Relaxed structures from a DFT study of a Si vacancy near the interface of HfO2/SiO2 on Si0.75Ge0.25(001) strained to Si

They can include metastable forms and reference structures, such as a clean host or a free molecule. Learned potentials proposed many of the starting structures, and made any amorphous part.

A periodic cell (Ge22H4Hf33O130Si99, charge -3, net moment 1 μB), relaxed in r2SCAN:
288
Lattice="10.8885 0 0 0 10.8885 0 1.0626 -0.3853 38.1647" pbc="T T T"
O 2.855 2.766 0.023
O 8.309 8.151 0.132
Si 4.032 3.902 0.222
Si 9.464 9.297 0.245
Si 1.589 1.77 0.336
Si 7.199 7.008 0.446
Si 2.005 7.105 0.352
Si 4.074 9.444 0.39
Si 7.484 1.823 0.509
Si 9.126 3.584 0.499
Ge 2.827 0.144 1.642
Si 5.669 2.837 1.603
Si 0.252 8.185 1.551
Si 8.497 0.079 1.679
Si 3.021 5.483 1.676
Ge 5.577 8.181 1.707
Ge 0.08 2.805 1.778
Ge 8.31 5.404 1.762
Si 9.868 6.752 2.969
Si 1.512 9.578 3.033
Ge 6.978 9.664 3.013
Ge 4.118 1.734 3.118
Ge 1.765 3.946 3.107
Si 9.801 1.304 3.19
Si 6.905 4.121 3.16
Si 4.33 6.754 3.152
Si 5.529 0.144 4.436
Si 8.345 2.71 4.426
Si 0.302 5.388 4.434
Ge 8.414 8.15 4.392
Si 2.91 8.194 4.378
Si 0.341 0.069 4.562
Si 5.543 5.351 4.602
Si 4.024 3.747 5.548
Si 1.786 1.621 5.687
Si 6.985 1.376 5.79
Si 9.752 4.066 5.795
Si 1.594 6.803 5.758
Si 6.993 6.779 5.795
Si 9.79 9.546 5.753
Si 4.252 9.567 5.793
Ge 8.372 -0.023 7.141
Si 2.903 0.103 7.126
Si 0.24 2.674 7.146
Ge 5.562 2.747 7.106
Ge 2.957 5.346 7.066
Si 8.401 5.461 7.155
Ge 11.086 8.13 7.157
Si 5.643 8.172 7.156
Si 9.745 1.358 8.523
Si 1.539 4.089 8.527
Ge 6.987 4.095 8.52
Si 4.298 6.752 8.497
Ge 1.588 9.564 8.521
Si 4.298 1.35 8.565
Si 9.724 6.785 8.581
Si 7.002 9.512 8.552
Si 5.682 0.007 9.928
Si 11.038 -0.025 9.902
Ge 8.345 2.674 9.939
Si 2.946 2.771 9.884
Si 5.631 5.449 9.93
Si 11.097 5.428 9.938
Ge 2.962 8.132 9.922
Si 8.359 8.163 9.936
Si 1.557 1.369 11.124
Si 4.306 4.091 11.346
Si 9.7 4.084 11.271
Si 1.562 6.786 11.321
Si 6.981 6.804 11.281
Si 4.366 9.522 11.271
Si 9.696 9.523 11.349
Si 6.995 1.321 11.396
Ge 2.954 0.071 12.504
Ge 11.06 2.632 12.54
Ge 8.331 5.446 12.685
Si 2.975 5.508 12.702
Ge 5.678 8.163 12.747
Si 11.096 8.158 12.682
Si 8.335 -0.046 12.797
Si 5.652 2.708 12.762
Ge 1.566 4.042 13.89
Si 1.641 9.571 13.892
Si 4.281 1.302 14.075
Si 9.77 1.293 14.069
Si 9.742 6.818 14.074
Si 6.98 4.077 14.163
Si 4.233 6.885 14.195
Ge 7.035 9.496 14.35
Si 2.64 2.473 15.24
Si 10.916 5.181 15.23
Si 0.544 0.153 15.319
Si 8.71 2.943 15.319
Si 3.258 8.748 15.369
Si 5.055 10.394 15.403
Si 5.84 5.733 15.456
Si 8.255 7.801 15.624
O 1.565 1.354 15.769
O 9.815 4.074 15.815
O 7.064 6.722 15.912
H 0.792 5.791 16.341
O 3.076 3.261 16.598
O 8.177 2.169 16.665
O 11.196 10.235 16.743
H 5.287 -0.063 16.814
O 5.121 5.385 16.887
O 2.487 8.646 16.857
O 8.914 8.034 17.125
Si 1.283 9.351 17.712
Si 2.605 3.333 18.14
O 6.481 3.524 18.064
Si 7.862 2.682 18.163
O 10.053 5.868 18.174
O 1.077 3.925 18.257
Si 5.319 4.625 18.288
Si 9.8 7.459 18.363
O 11.227 8.221 18.395
O 9.23 3.427 18.671
O 2.705 1.862 18.776
O 3.833 4.188 18.808
Si 10.511 4.446 18.825
O 1.958 10.238 18.891
O 7.436 1.458 19.109
O 5.953 5.543 19.468
Si 2.095 0.731 19.746
O 9.004 7.685 19.789
O 0.598 1.268 20.107
O 6.688 10.01 20.113
Si 7.561 0.482 20.379
O 10.731 4.697 20.397
O 9.166 0.212 20.507
Si 6.395 5.155 20.983
O 2.948 0.559 21.094
Si 10.374 1 21.219
O 7.839 4.504 21.26
Si 9.216 7.95 21.379
Hf 6.012 8.762 21.469
O 5.289 4.131 21.615
O 6.391 6.631 21.679
O 10.407 8.898 21.7
O 7.159 1.125 21.793
O 3.27 5.721 21.869
Hf 9.738 4.428 22.019
O 4.147 8.199 22.038
O 9.997 2.383 22.051
O 7.881 8.542 22.205
O 2.847 3.124 22.336
O 9.336 6.55 22.251
O 1.551 7.652 22.325
Si 3.901 4.325 22.393
O 10.934 0.222 22.525
Si 3.018 7.155 22.546
O 5.443 10.216 22.726
Hf 3.162 1.075 23.037
O 11.295 4.762 23.335
Hf 0.691 9.208 23.28
O 2.566 9.925 23.446
Hf 7.592 6.619 23.502
O 5.032 1.949 23.625
Hf 6.629 0.804 23.683
O 1.492 1.783 23.869
O 6.462 5.006 24
Hf 10.394 1.507 24.143
O 3.875 4.542 24.058
O 8.85 4.855 24.128
O 8.391 1.99 24.163
O 3.351 7.185 24.219
O 5.88 7.606 24.19
Hf 4.425 9.184 24.264
Hf 1.864 3.735 24.396
O 11.453 7.808 24.817
Hf 10.444 5.999 24.905
O 10.604 10.571 24.921
O 8.724 7.454 24.951
O 3.691 0.358 25.139
O 6.17 10.136 25.067
Hf 7.471 3.59 25.18
Hf 5.034 5.935 25.161
O 10.959 3.051 25.457
O 6.551 1.671 25.687
Hf 4.464 2.268 25.7
O 1.379 5.476 25.652
O 5.576 4.04 26.133
O 2.642 3.017 26.189
Hf 2.14 7.324 26.183
O 3.684 8.799 26.173
O 6.674 6.312 26.493
O 3.756 6.049 26.692
O 8.538 9.798 26.69
O 9.781 6.014 26.781
Hf 6.727 -0.2 26.919
Hf 8.271 7.621 26.936
O 1.401 0.77 27.015
O 1.25 9.122 27.029
Hf 10.471 10.4 26.967
Hf 3.004 10.523 27.027
O 7.973 3.779 27.066
O 9.874 1.439 27.223
Hf 0.897 2.716 27.359
O 4.658 0.899 27.466
O 6.447 8.841 27.723
Hf 6.476 4.941 28.049
O 1.925 6.925 28.245
O 9.951 7.993 28.161
O 7.214 1.163 28.361
O 10.336 3.928 28.382
Hf 8.828 2.509 28.534
O 2.155 3.855 28.54
O 4.846 3.742 28.658
Hf 3.361 5.488 28.679
O 8 6.203 28.703
Hf 9.927 5.877 28.902
O 5.207 6.423 29.023
O 2.745 9.752 29.001
Hf 0.82 8.534 29.136
O 10.592 10.348 29.058
Hf 5.53 1.917 29.322
O 0.894 1.885 29.518
Hf 5.734 8.359 29.547
O 7.257 3.504 29.555
O 5.365 10.516 29.817
O 3.677 1.534 30.038
O 11.029 6.97 30.271
O 9.243 1.906 30.433
Hf 2.32 3.003 30.381
O 7.355 8.237 30.524
O 2.898 5.153 30.576
Hf 10.867 0.513 30.749
Hf 3.56 10.386 30.666
O 9.499 4.694 30.906
O 4.36 8.497 31.044
O 0.919 9.384 31.053
O 5.806 2.532 31.377
Hf 7.884 3.268 31.543
O 1.915 0.884 31.759
O 1.015 3.719 31.824
Si 10.532 4.532 32.128
Si 7.681 8.43 32.093
O 3.462 3.397 32.248
O 7.04 4.954 32.236
Hf 11.14 7.901 32.313
O 9.842 0.113 32.436
O 2.358 7.235 32.433
O 9.145 7.876 32.357
O 7.425 9.976 32.468
Hf 2.477 5.206 32.643
Si 4.804 2.62 32.667
O 7.765 1.727 32.771
O 11.197 5.843 32.789
O 6.473 7.614 32.909
O 3.175 9.859 32.857
O 4.237 1.129 33.021
Si 8.368 0.272 33.081
Si 2.72 0.499 33.145
O 4.697 5.971 33.11
Hf 4.023 7.978 33.121
O 9.715 3.614 33.223
Si 6.347 5.962 33.258
O 5.423 3.331 33.994
O 11.156 8.749 34.102
O 1.89 0.806 34.455
O 2.428 5.235 34.599
O 8.223 0.089 34.699
O 7.159 5.87 34.667
Si 9.944 3.457 34.89
O 3.392 7.651 34.976
O 11.478 2.911 35.193
O 8.751 2.522 35.407
O 3.455 2.57 35.44
O 9.601 4.937 35.423
O 9.231 7.491 35.401
Si 5.083 2.822 35.533
Si 10.727 8.165 35.545
Si 1.928 1.985 35.587
Si 8.457 6.087 35.643
Si 2.426 6.487 35.628
Si 7.772 1.255 35.73
O 6.161 1.584 35.663
O 11.795 6.997 35.871
O 5.414 3.832 36.758
O 10.795 9.227 36.795
O 1.841 1.292 37.034
O 2.846 5.937 37.09
O 7.847 6.014 37.138
O 8.11 0.777 37.218
H 10.66 3.635 37.332
H 5.795 9.633 37.345
O 4.027 7.965 38.038

A periodic cell (Ge22H4Hf33O130Si99, charge -3, net moment 1 μB), relaxed in r2SCAN:
288
Lattice="10.8885 0 0 0 10.8885 0 1.0626 -0.3853 38.1647" pbc="T T T"
O 2.778 2.755 0.054
O 8.331 8.111 0.12
Si 9.492 9.25 0.231
Si 4.1 3.676 0.33
Si 2.003 6.981 0.333
Si 3.958 9.41 0.329
Si 1.619 1.63 0.36
Si 7.194 6.992 0.432
Si 7.501 1.841 0.533
Si 9.175 3.579 0.519
Si 0.255 8.107 1.53
Si 8.51 0.052 1.638
Ge 5.563 8.228 1.62
Ge 2.977 0.16 1.723
Si 3.126 5.427 1.666
Si 5.627 2.454 1.832
Ge 0.102 2.715 1.782
Ge 8.267 5.369 1.757
Si 9.789 6.771 2.946
Si 1.53 9.551 2.927
Ge 1.699 4.049 3.034
Ge 6.845 9.806 2.955
Si 6.857 4.036 3.106
Si 4.335 6.824 3.112
Si 9.746 1.3 3.195
Si 5.233 0.612 4.01
Ge 8.32 8.229 4.311
Ge 3.174 2.443 4.398
Si 8.322 2.738 4.435
Si 0.247 5.463 4.415
Si 2.907 8.252 4.354
Si 5.627 5.452 4.505
Si 0.255 10.841 4.462
Si 6.842 1.396 5.644
Si 4.292 9.747 5.612
Si 1.56 6.882 5.722
Si 9.696 9.544 5.745
Si 1.562 1.376 5.822
Si 4.216 4.097 5.788
Si 9.72 4.118 5.767
Si 6.996 6.862 5.791
Ge 8.265 0.038 7.056
Ge 5.61 2.76 7.149
Ge 2.875 5.509 7.147
Si 8.382 5.512 7.146
Ge 11.034 8.166 7.139
Si 5.599 8.291 7.061
Si 2.933 0.04 7.159
Si 11.063 2.754 7.153
Si 9.672 1.385 8.48
Si 1.516 4.127 8.538
Ge 6.989 4.155 8.539
Si 4.298 6.881 8.488
Ge 1.54 9.573 8.532
Si 6.966 9.558 8.518
Si 4.268 1.392 8.564
Si 9.7 6.821 8.583
Si 5.66 0.045 9.917
Si 10.989 0.02 9.875
Ge 8.335 2.719 9.942
Si 2.923 2.81 9.887
Si 5.603 5.516 9.91
Si 11.068 5.465 9.943
Ge 2.935 8.185 9.944
Si 8.325 8.211 9.915
Si 1.515 1.409 11.108
Si 4.286 4.144 11.333
Si 9.68 4.123 11.283
Si 1.539 6.819 11.323
Si 6.956 6.854 11.273
Si 4.343 9.577 11.278
Si 9.663 9.564 11.334
Si 6.973 1.359 11.385
Ge 2.916 0.118 12.496
Ge 11.04 2.671 12.546
Si 5.63 2.752 12.746
Si 2.954 5.546 12.703
Ge 8.3 5.487 12.681
Ge 5.656 8.207 12.748
Si 11.066 8.198 12.669
Si 8.311 -0.008 12.792
Ge 1.55 4.078 13.894
Si 1.616 9.604 13.882
Si 4.258 1.342 14.059
Si 9.751 1.324 14.067
Si 9.718 6.855 14.065
Si 6.957 4.109 14.159
Si 4.217 6.918 14.194
Ge 7.018 9.534 14.353
Si 2.626 2.504 15.238
Si 10.892 5.218 15.226
Si 0.525 0.181 15.318
Si 8.689 2.972 15.318
Si 3.237 8.781 15.357
Si 5.03 10.432 15.39
Si 5.82 5.762 15.459
Si 8.239 7.832 15.627
O 1.548 1.384 15.757
O 9.789 4.11 15.803
O 7.043 6.757 15.902
H 0.765 5.83 16.336
O 3.072 3.279 16.598
O 8.166 2.189 16.661
O 11.181 10.264 16.741
H 5.252 -0.014 16.799
O 2.466 8.671 16.841
O 5.116 5.406 16.893
O 8.903 8.045 17.126
Si 1.269 9.375 17.709
Si 2.602 3.348 18.143
O 6.478 3.538 18.059
Si 7.858 2.694 18.167
O 1.074 3.941 18.249
O 10.051 5.882 18.176
Si 5.318 4.64 18.294
Si 9.792 7.472 18.365
O 11.216 8.241 18.386
O 9.23 3.438 18.66
O 2.703 1.875 18.773
O 3.831 4.202 18.808
Si 10.509 4.458 18.828
O 1.956 10.255 18.883
O 7.435 1.47 19.112
O 5.957 5.552 19.472
Si 2.102 0.741 19.749
O 9 7.694 19.791
O 0.608 1.277 20.116
O 6.698 10.012 20.112
Si 7.57 0.484 20.379
O 10.735 4.7 20.397
O 9.176 0.218 20.493
Si 6.411 5.156 20.985
O 2.964 0.558 21.088
Si 10.379 0.999 21.223
O 7.853 4.498 21.248
Si 9.224 7.948 21.384
Hf 6.027 8.761 21.473
O 5.305 4.129 21.614
O 6.413 6.63 21.684
O 10.424 8.888 21.693
O 7.175 1.117 21.798
O 3.284 5.712 21.865
Hf 9.748 4.423 22.027
O 4.166 8.189 22.035
O 10.005 2.38 22.055
O 9.342 6.546 22.249
O 7.895 8.547 22.213
O 2.868 3.113 22.335
O 1.568 7.645 22.322
Si 3.917 4.319 22.393
O 10.931 0.211 22.526
Si 3.035 7.147 22.546
O 5.452 10.213 22.729
Hf 3.184 1.064 23.039
O 11.311 4.75 23.336
Hf 0.705 9.197 23.28
O 2.579 9.916 23.441
Hf 7.607 6.613 23.512
O 5.053 1.939 23.634
Hf 6.649 0.792 23.692
O 1.507 1.769 23.86
O 6.481 4.995 24.001
O 3.889 4.538 24.056
O 8.867 4.843 24.127
Hf 10.411 1.493 24.151
O 8.408 1.977 24.169
O 3.367 7.176 24.217
O 5.896 7.595 24.198
Hf 4.439 9.175 24.269
Hf 1.883 3.72 24.398
O 11.471 7.792 24.815
Hf 10.461 5.984 24.911
O 10.624 10.554 24.923
O 8.743 7.439 24.959
O 3.712 0.338 25.139
O 6.191 10.12 25.069
Hf 7.486 3.576 25.187
Hf 5.053 5.919 25.164
O 10.98 3.034 25.46
O 6.572 1.653 25.695
Hf 4.484 2.244 25.711
O 1.398 5.46 25.652
O 5.592 4.02 26.131
O 2.661 2.999 26.188
Hf 2.16 7.306 26.182
O 3.705 8.781 26.176
O 6.697 6.284 26.498
O 3.774 6.031 26.691
O 8.557 9.777 26.696
O 9.798 5.988 26.785
Hf 6.744 -0.224 26.927
Hf 8.289 7.6 26.947
O 1.423 0.748 27.014
O 1.269 9.099 27.031
Hf 10.49 10.378 26.97
Hf 3.024 10.5 27.038
O 7.99 3.754 27.073
O 9.895 1.417 27.226
Hf 0.919 2.692 27.364
O 4.681 0.871 27.47
O 6.467 8.816 27.729
Hf 6.497 4.915 28.06
O 1.95 6.903 28.244
O 9.969 7.968 28.165
O 7.236 1.135 28.368
O 10.358 3.901 28.385
Hf 8.85 2.482 28.543
O 2.18 3.829 28.539
O 4.872 3.71 28.665
Hf 3.382 5.465 28.677
O 8.019 6.177 28.713
Hf 9.946 5.849 28.908
O 5.227 6.398 29.024
O 2.771 9.727 29.004
Hf 0.844 8.507 29.136
O 10.618 10.322 29.059
Hf 5.559 1.889 29.344
O 0.925 1.858 29.518
O 7.28 3.47 29.568
Hf 5.752 8.336 29.559
O 5.386 10.489 29.827
O 3.704 1.504 30.045
O 11.055 6.94 30.267
O 9.274 1.874 30.437
Hf 2.351 2.976 30.382
O 7.375 8.218 30.531
O 2.923 5.124 30.571
Hf 3.578 10.354 30.68
Hf 10.899 0.484 30.751
O 9.524 4.662 30.909
O 0.954 9.352 31.049
O 4.38 8.47 31.055
O 5.837 2.494 31.403
Hf 7.915 3.228 31.561
O 1.943 0.85 31.767
O 1.043 3.687 31.821
Si 10.56 4.5 32.128
Si 7.706 8.395 32.103
O 3.498 3.371 32.248
O 7.056 4.912 32.237
Hf 11.165 7.869 32.312
O 9.877 0.065 32.43
O 2.382 7.207 32.437
O 9.17 7.835 32.352
O 7.457 9.936 32.496
Hf 2.507 5.176 32.639
Si 4.831 2.591 32.696
O 7.808 1.682 32.782
O 11.224 5.813 32.783
O 6.495 7.575 32.91
O 3.197 9.828 32.875
O 4.257 1.101 33.034
Si 8.413 0.228 33.097
O 4.715 5.936 33.107
Hf 4.039 7.945 33.144
Si 2.742 0.47 33.161
O 9.745 3.581 33.224
Si 6.365 5.924 33.257
O 5.436 3.296 34.036
O 11.183 8.712 34.098
O 1.908 0.781 34.465
O 2.432 5.172 34.588
O 8.305 0.047 34.717
O 7.177 5.828 34.663
Si 9.969 3.422 34.897
O 3.407 7.574 34.988
O 11.499 2.874 35.212
O 8.764 2.496 35.399
O 9.623 4.904 35.425
O 9.249 7.455 35.384
O 3.488 2.51 35.481
Si 10.746 8.124 35.537
O 6.186 1.473 35.601
Si 1.948 1.943 35.619
Si 5.123 2.73 35.571
Si 8.476 6.051 35.637
Si 2.428 6.413 35.63
Si 7.806 1.213 35.73
O 11.807 6.95 35.865
O 10.813 9.187 36.782
O 5.523 3.632 36.864
O 1.832 1.241 37.056
O 2.815 5.808 37.081
O 7.855 5.99 37.125
O 8.115 0.799 37.238
H 5.675 9.567 37.265
H 10.727 3.649 37.364
O 4.003 7.831 37.988

A periodic cell (Ge22H4Hf33O130Si99, charge -3, net moment 1 μB), relaxed in r2SCAN:
288
Lattice="10.8885 0 0 0 10.8885 0 1.0626 -0.3853 38.1647" pbc="T T T"
O 8.358 8.087 0.145
Si 4.004 3.831 0.225
Si 9.48 9.268 0.242
Si 1.61 1.681 0.297
Si 2.003 7.065 0.323
Si 4.03 9.434 0.288
Si 7.201 6.984 0.445
Si 7.457 1.806 0.508
Si 9.138 3.55 0.52
Si 0.282 8.182 1.541
Ge 3.07 0.264 1.6
Si 5.56 2.64 1.603
Ge 5.575 8.218 1.634
Si 8.48 0.049 1.66
Si 3.068 5.489 1.658
Ge 0.097 2.716 1.76
Ge 8.268 5.354 1.769
Si 9.82 6.777 2.949
Si 1.634 9.629 2.908
Ge 1.653 4.092 3.036
Ge 6.923 9.699 3.012
Si 6.835 4.004 3.111
Si 4.347 6.807 3.111
Si 9.77 1.285 3.181
Ge 3.21 2.489 4.25
Ge 8.388 8.181 4.338
Si 5.45 0.223 4.354
Si 8.321 2.687 4.429
Si 0.24 5.465 4.418
Si 2.932 8.236 4.353
Si 0.312 -0.035 4.455
Si 5.633 5.433 4.516
Si 1.59 6.853 5.727
Si 9.772 9.524 5.748
Si 6.958 1.329 5.759
Si 1.657 1.393 5.773
Si 4.221 4.056 5.768
Si 9.74 4.076 5.762
Si 7.044 6.81 5.802
Si 4.323 9.575 5.76
Ge 8.387 0 7.13
Si 0.236 2.716 7.136
Ge 5.627 2.725 7.144
Si 2.971 0.031 7.164
Ge 2.925 5.481 7.15
Si 8.423 5.462 7.158
Ge 11.086 8.138 7.152
Si 5.666 8.182 7.154
Si 9.767 1.364 8.522
Si 1.555 4.101 8.534
Ge 7.016 4.111 8.542
Si 4.334 6.81 8.545
Si 7.03 9.523 8.547
Ge 1.585 9.554 8.54
Si 4.309 1.362 8.578
Si 9.74 6.79 8.587
Si 5.707 0.015 9.927
Si 11.057 -0.009 9.914
Ge 8.378 2.686 9.946
Si 2.961 2.784 9.894
Si 11.109 5.436 9.946
Si 5.646 5.457 9.947
Si 8.376 8.172 9.939
Ge 2.979 8.164 9.958
Si 1.575 1.381 11.137
Si 9.72 4.096 11.286
Si 1.58 6.791 11.329
Si 7 6.816 11.29
Si 4.389 9.552 11.291
Si 7.019 1.328 11.396
Si 4.325 4.097 11.359
Si 9.713 9.53 11.354
Ge 2.976 0.093 12.523
Ge 11.077 2.642 12.552
Si 2.993 5.516 12.71
Ge 8.348 5.456 12.695
Si 11.114 8.165 12.687
Si 8.354 -0.04 12.803
Si 5.676 2.712 12.768
Ge 5.696 8.176 12.754
Ge 1.584 4.051 13.899
Si 1.661 9.578 13.894
Si 4.308 1.314 14.092
Si 9.788 1.299 14.075
Si 9.76 6.826 14.082
Si 6.998 4.084 14.17
Si 4.251 6.895 14.198
Ge 7.053 9.504 14.358
Si 2.661 2.481 15.246
Si 10.933 5.189 15.24
Si 0.562 0.157 15.322
Si 8.726 2.947 15.328
Si 3.274 8.754 15.375
Si 5.073 10.398 15.414
Si 5.853 5.74 15.46
Si 8.271 7.808 15.629
O 1.586 1.358 15.765
O 9.832 4.079 15.817
O 7.079 6.729 15.911
H 0.81 5.798 16.349
O 3.087 3.271 16.603
O 8.195 2.168 16.67
O 11.211 10.238 16.742
H 5.308 -0.062 16.825
O 5.129 5.395 16.888
O 2.497 8.644 16.857
O 8.929 8.04 17.127
Si 1.296 9.353 17.715
O 6.497 3.535 18.047
Si 2.617 3.339 18.147
Si 7.873 2.686 18.167
O 10.064 5.871 18.171
O 1.089 3.932 18.26
Si 5.332 4.631 18.288
Si 9.811 7.461 18.367
O 11.239 8.224 18.396
O 9.243 3.429 18.669
O 2.717 1.865 18.775
O 3.848 4.191 18.809
Si 10.522 4.451 18.83
O 1.976 10.242 18.887
O 7.434 1.47 19.115
O 5.968 5.546 19.465
Si 2.11 0.732 19.747
O 9.012 7.685 19.788
O 0.611 1.267 20.103
O 6.697 10.01 20.109
Si 7.571 0.481 20.378
O 10.742 4.705 20.398
O 9.178 0.217 20.49
Si 6.408 5.157 20.982
O 2.965 0.557 21.091
Si 10.383 1 21.213
O 7.85 4.5 21.252
Si 9.224 7.949 21.38
Hf 6.021 8.764 21.47
O 5.299 4.132 21.609
O 6.406 6.633 21.676
O 10.417 8.896 21.692
O 7.175 1.115 21.795
O 3.278 5.719 21.86
O 10.006 2.383 22.044
Hf 9.746 4.426 22.022
O 4.156 8.195 22.024
O 9.343 6.549 22.248
O 7.891 8.546 22.204
O 2.86 3.119 22.328
O 1.56 7.651 22.317
Si 3.909 4.325 22.385
O 10.938 0.219 22.519
Si 3.027 7.154 22.538
O 5.447 10.217 22.725
Hf 3.177 1.072 23.037
O 11.305 4.759 23.331
Hf 0.7 9.205 23.276
O 2.574 9.921 23.439
Hf 7.601 6.619 23.503
O 5.046 1.946 23.626
Hf 6.641 0.798 23.687
O 1.502 1.778 23.859
O 3.881 4.543 24.049
O 6.472 5.004 23.991
Hf 10.404 1.502 24.14
O 8.86 4.851 24.122
O 8.402 1.986 24.159
O 3.36 7.184 24.21
O 5.888 7.605 24.183
Hf 4.432 9.182 24.264
Hf 1.875 3.729 24.392
O 11.464 7.802 24.81
Hf 10.453 5.994 24.903
O 8.735 7.451 24.949
O 10.613 10.564 24.913
O 3.703 0.349 25.134
O 6.181 10.129 25.065
Hf 7.478 3.585 25.174
Hf 5.042 5.93 25.153
O 10.969 3.046 25.45
O 1.389 5.47 25.647
O 6.564 1.663 25.687
Hf 4.475 2.258 25.702
O 5.584 4.033 26.12
O 2.652 3.01 26.183
Hf 2.15 7.317 26.178
O 3.694 8.793 26.171
O 6.684 6.302 26.483
O 3.765 6.042 26.684
O 8.547 9.791 26.687
O 9.79 6.005 26.776
Hf 6.735 -0.211 26.92
Hf 8.279 7.614 26.935
O 1.411 0.762 27.003
O 1.258 9.113 27.025
Hf 10.479 10.393 26.961
Hf 3.011 10.514 27.029
O 7.981 3.771 27.059
O 9.882 1.432 27.215
Hf 0.905 2.707 27.354
O 4.667 0.888 27.46
O 6.458 8.828 27.72
Hf 6.484 4.933 28.042
O 1.937 6.917 28.239
O 9.957 7.983 28.158
O 7.223 1.153 28.358
O 10.345 3.919 28.373
Hf 8.837 2.501 28.53
O 2.163 3.845 28.531
O 4.856 3.73 28.645
Hf 3.369 5.477 28.671
O 8.006 6.194 28.696
Hf 9.933 5.866 28.899
O 5.214 6.411 29.015
O 2.752 9.746 29
O 10.6 10.338 29.048
Hf 0.827 8.522 29.132
Hf 5.54 1.911 29.319
O 0.902 1.874 29.504
O 7.264 3.494 29.549
Hf 5.738 8.346 29.545
O 5.375 10.504 29.809
O 3.687 1.525 30.027
O 11.039 6.955 30.263
O 9.254 1.899 30.426
Hf 2.326 2.989 30.372
O 7.357 8.214 30.52
O 2.908 5.138 30.566
Hf 10.875 0.501 30.74
Hf 3.574 10.376 30.665
O 9.501 4.689 30.89
O 4.367 8.487 31.043
O 0.916 9.37 31.046
O 5.81 2.525 31.37
Hf 7.89 3.257 31.541
O 1.921 0.869 31.742
O 1.014 3.707 31.808
Si 10.534 4.523 32.112
Si 7.683 8.411 32.09
O 3.463 3.38 32.241
O 7.041 4.941 32.231
Hf 11.141 7.889 32.31
O 9.847 0.095 32.421
O 2.359 7.222 32.425
O 9.146 7.856 32.35
O 7.429 9.959 32.456
Hf 2.479 5.192 32.632
Si 4.806 2.604 32.661
O 7.768 1.707 32.756
O 11.199 5.83 32.778
O 6.474 7.599 32.908
O 3.17 9.843 32.854
O 4.24 1.107 32.996
Si 8.373 0.254 33.068
Si 2.719 0.486 33.134
O 4.695 5.956 33.102
Hf 4.018 7.963 33.127
O 9.706 3.606 33.201
Si 6.344 5.947 33.254
O 5.427 3.308 33.99
O 11.152 8.735 34.097
O 1.877 0.802 34.431
O 2.42 5.204 34.585
O 8.236 0.069 34.685
O 7.15 5.852 34.666
Si 9.938 3.445 34.872
O 3.382 7.612 34.973
O 11.472 2.907 35.168
O 3.458 2.536 35.419
O 8.743 2.509 35.383
O 9.595 4.923 35.409
O 9.222 7.477 35.392
Si 5.085 2.787 35.528
Si 10.72 8.146 35.538
O 6.162 1.544 35.643
Si 1.917 1.975 35.573
Si 8.451 6.071 35.637
Si 2.41 6.449 35.621
Si 7.777 1.234 35.715
O 11.783 6.972 35.854
O 5.435 3.773 36.769
O 10.788 9.203 36.79
O 1.796 1.284 37.012
O 2.805 5.873 37.081
O 7.85 5.996 37.134
O 8.132 0.765 37.2
H 5.803 9.516 37.224
H 10.653 3.601 37.345
O 4.037 7.884 37.967
O 3.782 2.471 38.136
